First-principles data

compound  symmetry  system  measured  method  remark  result
(211) Al4 Co3 Fe1 surface  #229  treated as non-magnetic  -  r2SCAN  -  surface formation energy 3.0 J m-2
Ca2 N9 Sr1 Zr6  #12  -  -  r2SCAN  -  D_calc 5.92 g/cm³; energy above the convex hull of competing phases 9 meV/atom; E_coh 6.40 eV atom⁻¹; DOS at E_F 0.20 per eV per atom
Sc3 Se4  #65  -  -  r2SCAN  -  B_0 66 GPa
gallium(III) sulfide  #82  -  Ga2S3 (Cc): formation enthalpy -122.8 kcal/mol (298 K)  r2SCAN+rVV10  -  formation energy -0.8 eV atom⁻¹
SrGaSbO  P63mc  -  -  r2SCAN+rVV10  -  modulus of rigidity 33 GPa; Young's modulus (Y) 83 GPa
Sr4Be4Ge19  I-43m  P on Ge's site  -  the study of a defect (r2SCAN, against HSE06's band edges)  -  ΔH_f of the defect at E_F = E_VBM + E_g/2 in its most favorable growth limit -0.31 eV
La4 O9 Y2  #12  -  -  r2SCAN  -  formation energy -3.7 eV atom⁻¹
(100) Ba6 N12 Ta1 Ti4 Zr1 surface  #11  -  -  r2SCAN  on (100), C next to Ba, H to Ba and N  ΔE‡_diss from CH4(g) (r²SCAN) 0.52 eV; r2SCAN E_act for CH4_ads dissociation 0.64 eV; r²SCAN transition state energy for dissociative chemisorption of CH4 0.52 eV
Se2 Ta5  #139  -  -  r2SCAN+D4  -  B_0 81 GPa
Li2ZnF4  Cmmm  -  -  r2SCAN  -  modulus of rigidity 27 GPa; Young's modulus (Y) 69 GPa
ordered WSe0.5S1.5  #64  -  -  r2SCAN+rVV10  -  mean atomic volume 19 A^3/atom
Be1 Cu2 Si1 Te4  #121  -  -  HSE06+D3  -  net magnetization 0.0 μB/atom